Computed values

formula  symmetry  case  theory  remark  result
CoNiCu2  No. 187  double counting: fixed, bands: pbesol, kelvin: 600  PBEsol+DMFT at 600 K with a fixed double counting  sensitive to the assumed scattering  paramagnetic-state power factor at 600 K from dynamical mean-field theory 21.1 μW/(cm K²)
ErCoSi  Pnma  -  r²SCAN+DMFT at 600 K with a fixed double counting  with mostly assumed scattering  paramagnetic-state power factor at 600 K from dynamical mean-field theory 0.1 μW/(cm K²); electronic thermal conductivity κ_e in the paramagnetic state at 600 K from DMFT 12.6 W m⁻¹ K⁻¹
Ta7Fe17Ga8  No. 107  double counting: fixed, bands: r2scan, kelvin: 600  r²SCAN+DMFT at 600 K with a fixed double counting  sensitive to the assumed scattering  paramagnetic-state power factor at 600 K from dynamical mean-field theory 9.3 μW/(cm K²)
Ti2Fe7Al2Si  No. 71  double counting: fixed, bands: r2scan, kelvin: 600  r²SCAN+DMFT at 600 K with a fixed double counting  with mostly assumed scattering  paramagnetic-state power factor at 600 K from dynamical mean-field theory 1.0 μW/(cm K²); electronic thermal conductivity κ_e in the paramagnetic state at 600 K from DMFT 2.7 W m⁻¹ K⁻¹